According to HSE, Pt on Ga's site in zinc-blende GaP (F-43m) (charge -2, spin 1/2, about Cs symmetry, nucleus: Pt with 4 P at 2.32 to 2.33 Å, part of the defect and with the most spin) (remark: transition-metal guests' couplings missed their lab check; the orbital term is left out, and may be large) has an anisotropic ¹⁹⁵Pt hyperfine coupling constant b (A∥ = a + 2b) of 270 MHz. According to r²SCAN, the (Ti$_\text{Al}$ + H$_\text{i}$) complex in AlN (charge -1, Cs symmetry, local vibrational mode: the 3rd highest of 3) has a harmonic vibrational wavenumber of 1236 1/cm and a harmonic frequency with the defect's H replaced by D of 914 1/cm. At the r2SCAN on HSE06 geometries level, the (Ca$_\text{Ga}$ + Hf$_\text{Ga}$) complex in monoclinic Ga$_2$O$_3$ (charge +1, spin 1/2, on the Ga site with 6 O at a mean 2.00 Å and the Ga site with 6 O at a mean 2.00 Å, about C1 symmetry, nucleus: Ga with 4 O at 1.80 to 1.91 Å, 1.91 Å from the atom with the most spin) shows a nuclear quadrupole coupling constant (NQCC) of gallium-69 of 32.7 MHz and an integrated spin magnetization in the atom's Voronoi volume of -0.006 electrons. According to ωB97M-V//ωB97X-D3(BJ), the gas-phase protolysis MoH2Cp2 + (CH3)3CNH2 → MoH((CH3)3CNH)Cp2 + H2 has an Eckart tunneling coefficient of the highest-lying transition state at 100 °C of 1.2, an Eckart tunneling coefficient of the highest-lying transition state at 200 °C of 1.1, an Eckart tunneling coefficient of the highest-lying transition state at 300 °C of 1.1 and an Eckart tunneling coefficient of the highest-lying transition state at 400 °C of 1.1. According to r2SCAN ΔSCF on r2SCAN+rVV10 geometries, an O atom (in C6H15O3Si; bonded to C and Si, and to Hf of the surface) of reacted Si(OEt)4 (split into C6H15O3Si (on Hf and O) and C2H5O (on Hf)) on HfO$_2$(001) (monoclinic, fluorinated, bridging F: 7.6 nm⁻²) (coverage 0.95 per nm²) (remark: not checked against measurements; one of several forms of this termination; the surface is metastable, as it has a lower form; other products may be lower) has a ΔE$_B$(O 1s) relative to O bound to C and Si in gaseous Si(OC₂H₅)₄ of 1.05 eV, an initial-state part of the O 1s shift (relative to O bonded to C and Si in gaseous Si(OEt)4) of 2.44 eV and a final-state (screening) part of the O 1s shift (relative to O bonded to C and Si in gaseous Si(OEt)4) of -1.39 eV. At the r2SCAN+rVV10 level, a top Hf atom (originally bonded to 6 F) carrying 1 C2H5 (the surface has 1 F fewer) on amorphous HfOF2 (1.39 nm² cell) (remark: a state may be metastable; one site of one small amorphous model) shows a Bader charge on Hf of 2.73 e, a total Bader charge of the ligands of -0.44 e, an outward shift of the Hf atom of -0.08 Å, a shortest hafnium–surface bond length of 2.01 Å and a remaining surface coordination of the Hf atom, ligands excluded of 5. According to r2SCAN+rVV10, O$_2$ on α-Al$_2$O$_3$(0001) after chlorination, with terminal Cl at 5.1/nm² and bridging OH at 5.1/nm² (coverage 0.73 per nm², intact) has a deformation energy of the surface of 0.00 eV, an adsorbate strain energy (distortion/interaction analysis) of 0.00 eV, an interaction energy of the deformed adsorbate and surface of -0.08 eV, an adsorption energy contribution from nonlocal vdW correlation of -0.06 eV, a ΔE$_{ZPE}$ on adsorption of 0.01 eV and an ω$_{max}$ of the adsorbate (harmonic) of 1624 1/cm. According to r2SCAN on HSE06 geometries, the (Be$_\text{Ga}$ + V$_\text{N}$) complex in GaN (charge +1, spin 1/2, about C3v symmetry, nucleus: Be with 3 N at 1.71 Å, part of the defect, 3.71 Å from the atom with the most spin) (remark: this charge is never the stable one) has a ⁹Be isotropic hyperfine interaction constant a of 0.52 MHz, a ⁹Be anisotropic hyperfine parameter b (A∥ = a + 2b) of -0.26 MHz, a ⁹Be quadrupole coupling constant of 2.07 MHz and an integrated spin magnetization in the atom's Voronoi volume of 0.027 electrons. At the HSE level, As on C's site next to interstitial C in C (Fd-3m) (in its lowest form at each charge) shows a lowest principal value of the force dipole tensor at defect charge q = -1, Fermi level at the top of the valence band (positive when it dilates the crystal) of 35.9 eV, a middle eigenvalue of the elastic dipole tensor, charge state -1, E$_F$ at the valence band maximum (positive for lattice expansion) of 45.9 eV and a largest principal elastic dipole component, q = -1, Fermi level referenced to and set at the VBM (positive sign for lattice dilation) of 102.1 eV. At the r²SCAN level, a Ga atom (bonded to 4 O; to 5 O without the defect; 2.97 Å from the defect) at interstitial H (charge -1; as a hydroxyl; nearest metals Ga at 2.4 Å, Zn at 2.5 Å, Zn at 2.5 Å, Ga at 2.6 Å and Ga at 2.7 Å) in Ga-Zn-O in the amorphous phase (Ga:Zn at. ratio 5:1) (remark: not checked against measurements; a learned potential made the glass; metals trap two of the electrons; includes a lasting rearrangement of the glass; without the cell's charged background, about 0.2 eV higher per unit of positive charge; with the core hole its sign may differ) shows an initial-state contribution to the Ga 1s binding energy shift from the average over Ga atoms in the defect-free film of 0.56 eV and a ΔE$_B$(Ga 1s, initial state) with respect to the same site in the defect-free cell of 0.58 eV. According to r²SCAN, an ordered alloy with Ge on 1 of 16 Mo sites in Mo (Im-3m) (neutral Mo15Ge cell of symmetry Pm-3m, in tension along [100], other stresses relaxed) has a [010] lateral strain at a longitudinal tensile strain of 15% of -4.6 % and a [010] lateral strain at a longitudinal tensile strain of 17.5% of -5.8 %. At the rev-vdW-DF2 level, the band of the O-H stretch of weakly hydrogen-bonded OH bonded to Si (the higher in wavenumber of 2 such; 2 modes per cell) at the reacting site before the step O-H* + SiH3(NiPr2) → O-SiH3* + HNiPr2 on hydroxylated α-cristobalite SiO$_2$(101) (single silanols, 4.9 OH/nm²) (1.6 nm² cell) (remark: not checked against measurements) shows an I$_{IR}$ per cell (E ⊥ surface) of 6.0 km/mol. At the RPBE level, S substituting for Co at the Σ5 (310)[001] symmetric tilt grain boundary of fluorite CoSi$_2$ (1.12 solute atoms per nm²) (remark: not checked against measurements; a lower structure may exist; a lower, rearranged form isn't counted) shows a segregation energy from the same sort of site in bulk CoSi$_2$ (negative if bound) at the most stable site of -0.33 eV. At the RPBE ΔSCF on r2SCAN+rVV10 geometries level, a Cl atom (bonded to C; one of 2 alike) of intact adsorbed CCl4 on pristine copper (111) substrate (coverage 1.14 per nm²) (remark: not checked against measurements; at best metastable, as a reacted form is lower; a charge-transfer final state, so the main line may lie higher) shows a Cl 2p3/2 binding energy shift relative to Cl bonded to C in gas-phase CCl$_4$ (work function of the adsorbate-free surface added) of -2.15 eV. At the r²SCAN level, Co substituting for Al at the Σ5 (210)[001] symmetric tilt grain boundary in CsCl-type RuAl (0.84 solute atoms per nm²) (remark: the functionals differ on the solute's moment) shows a m_Co, magnetic moment of the Co solute of 2.07 Bohr magnetons. At the r2SCAN ΔSCF on r2SCAN+rVV10 geometries level, a surface Ir atom (bonded to 9 Ir, and to O and C of the adsorbate; 1.3 Å below the adsorbate-free surface's top heavy atom) beside reacted Cr(CO)6 (split into C4CrO4 (on Ir), CO2 (with O from the slab, with no bond to the surface) and CO (on Ir)) on Ir(111) slab with a p(2×2) array of O adatoms in threefold fcc positions (¼ monolayer) (coverage 0.98 per nm²) (remark: its lab check passed, but had no case like this; other products may be lower) shows an Ir 4f7/2 binding energy (referenced to the Fermi level, calibrated to one measured line) of 60.49 eV, an Ir 4f7/2 CLS relative to the substrate component of -0.32 eV, an Ir 4f7/2 XPS shift due to initial-state effects, measured from the substrate's own peak of -0.33 eV and a core-hole screening contribution to the Ir 4f7/2 BE shift relative to the substrate signal of 0.01 eV.